Simulation summary

1. low-density non-crystalline InGaZnO4 (mass density 5.53 g/cm³), Ga atom (bonded to 5 O; to 4 O without the defect; 3.28 Å from the defect) at an O vacancy (charge +2; the missing O was bonded to 2 Ga and 1 Zn; nearest metals Ga at 1.8 Å, Zn at 2.0 Å, Ga at 2.1 Å, Ga at 3.3 Å and Ga at 3.7 Å): DFT (r2SCAN) (remark: such values missed their lab check; a learned potential made the glass) quadrupole coupling C_Q of ⁷¹Ga -16.7 MHz, field-gradient asymmetry η 0.40